First-principles data

a-InGaZnO4 (cooling rate 3 K/ps), In atom (neighbours O at 2.06, 2.15, 2.23, 2.25, 2.27 and 2.33 Å; nearest metal Ga at 2.96 Å; 2.87 Å from the defect) at interstitial H (charge 0; as H on metal; nearest metals Zn at 1.7 Å, Ga at 2.2 Å, Ga at 2.7 Å, In at 2.9 Å and Zn at 3.2 Å) by LAK on r2SCAN geometries (remark: a learned potential made the glass; the isotropic part lacks core polarization; this form is never the stable one in HSE06) => isotropic hyperfine parameter a for In-115 -46.3 MHz, principal value of A(¹¹⁵In) with the smallest magnitude -44.5 MHz, middle eigenvalue of the In-115 hyperfine matrix (ordered by magnitude) -46.1 MHz, ¹¹⁵In A-tensor principal value (largest by absolute value) -48.4 MHz